crystal	system	functional	remark	result
monoclinic ZrO$_{2}$($\bar{1}$11), hydroxylated (4.5 bridging OH per nm²)	reaction O-H* + Hf(NMe2)4 → O-Hf(NMe2)3* + HNMe2 (Hf(NMe2)4 = tetrakis(dimethylamido)hafnium), supercell area of 1.33 nm²	optB88-vdW//r2SCAN+rVV10	not checked against measurements	ΔE, separated reactants → separated products -3.00 eV
reaction NbCp(CO)4* → Nb(cyclo[CCHCHCHCH])(CO)4* + H* on Si-terminated NbSi2(10-12)	-	RPBE//rev-vdW-DF2	this method puts whole depositions too far uphill; the surface itself rearranges	reaction energy for separately adsorbed reactants and products 0.15 eV